First-principles data

crystal & space group & theory & result \\
\hline
B1 Li1 S2 & I-42d & a calculation of effective masses (r2SCAN on HSE06's structure, without spin-orbit coupling) & energy separation between the highest and second-highest valence bands at the VBM k-point 0.70 eV \\
BiAlO3 & R-3 & a calculation of effective masses (r2SCAN on HSE06's structure, without spin-orbit coupling) & energy separation between the highest and second-highest valence bands at the VBM k-point 0.54 eV \\
Be1 Ga1 N3 Si1 & Pna21 & a calculation of effective masses (r2SCAN on HSE06's structure, without spin-orbit coupling) & energy separation between the highest and second-highest valence bands at the VBM k-point 0.06 eV \\
schafarzikite-type ZnSb2O4 & - & a calculation of effective masses (r2SCAN on HSE06's structure, without spin-orbit coupling) & energy separation between the highest and second-highest valence bands at the VBM k-point 0.00 eV \\
As4 Li1 Na3 Pt4 S8 & P1 & r²SCAN & energy separation between the highest and second-highest valence bands at the VBM k-point 0.01 eV \\
Cu2 Lu1 O4 Y1 & R-3m & r²SCAN & energy separation between the highest and second-highest valence bands at the VBM k-point 0.02 eV \\
BaY2O4 & Pnma & a calculation of effective masses (r2SCAN on HSE06's structure, without spin-orbit coupling) & energy separation between the highest and second-highest valence bands at the VBM k-point 0.04 eV \\
As2 O4 Zn1 & P42/mbc & a calculation of effective masses (r2SCAN on HSE06's structure, without spin-orbit coupling) & energy separation between the highest and second-highest valence bands at the VBM k-point 0.00 eV \\
delafossite LaCuO2 & R-3m & r²SCAN & energy separation between the highest and second-highest valence bands at the VBM k-point 0.00 eV \\
Al1 Li1 N4 Si2 & Pc & a calculation of effective masses (r2SCAN on HSE06's structure, without spin-orbit coupling) & energy separation between the highest and second-highest valence bands at the VBM k-point 0.08 eV \\
Be3Ga4Si3B2N12 & Pc & a calculation of effective masses (r2SCAN on HSE06's structure, without spin-orbit coupling) & energy separation between the highest and second-highest valence bands at the VBM k-point 0.01 eV \\
orthorhombic BeSiN2 & - & a calculation of effective masses (r2SCAN on HSE06's structure, without spin-orbit coupling) & energy separation between the highest and second-highest valence bands at the VBM k-point 0.03 eV \\
hexagonal delafossite YCuO2 & - & r²SCAN & energy separation between the highest and second-highest valence bands at the VBM k-point 0.00 eV \\
YCu2ScO4 & R-3m & r²SCAN & energy separation between the highest and second-highest valence bands at the VBM k-point 0.03 eV \\
As4 Br1 C12 F31 N12 & P1 & a calculation of effective masses (r2SCAN on HSE06+D3's structure, without spin-orbit coupling) & energy separation between the highest and second-highest valence bands at the VBM k-point 0.17 eV; minimum splitting between the top two valence bands near the VBM 0.14 eV; magnitude of the exchange splitting of the valence band edge 0.00 eV \\
Al1 B1 Li2 S4 & I-4 & a calculation of effective masses (r2SCAN on HSE06's structure, without spin-orbit coupling) & energy separation between the highest and second-highest valence bands at the VBM k-point 0.32 eV \\
ZnCN2 & I-42d & a calculation of effective masses (r2SCAN on HSE06's structure, without spin-orbit coupling) & energy separation between the highest and second-highest valence bands at the VBM k-point 0.30 eV \\
Be1 Mg3 S4 & I-42m & a calculation of effective masses (r2SCAN on HSE06's structure, without spin-orbit coupling) & energy separation between the highest and second-highest valence bands at the VBM k-point 0.00 eV \\
Ge3N4 & P31c & a calculation of effective masses (r2SCAN on HSE06's structure, without spin-orbit coupling) & energy separation between the highest and second-highest valence bands at the VBM k-point 0.55 eV \\
Al3 Cs3 Rb1 S8 Tl1 & C2 & r²SCAN & energy separation between the highest and second-highest valence bands at the VBM k-point 0.25 eV; minimum splitting between the top two valence bands near the VBM 0.10 eV; magnitude of the exchange splitting of the valence band edge 0.00 eV \\
Al2 Ga1 N3 & Cmc21 & a calculation of effective masses (r2SCAN on HSE06's structure, without spin-orbit coupling) & energy separation between the highest and second-highest valence bands at the VBM k-point 0.11 eV \\
N2 Th1 Zn1 & P3m1 & a calculation of effective masses (r2SCAN on HSE06's structure, without spin-orbit coupling) & energy separation between the highest and second-highest valence bands at the VBM k-point 0.79 eV \\
Pb4B6O13 & I-43m & a calculation of effective masses (r2SCAN on HSE06's structure, without spin-orbit coupling) & energy separation between the highest and second-highest valence bands at the VBM k-point 0.01 eV \\
8H-SiC & - & a calculation of effective masses (r2SCAN on HSE06's structure, without spin-orbit coupling) & energy separation between the highest and second-highest valence bands at the VBM k-point 0.00 eV \\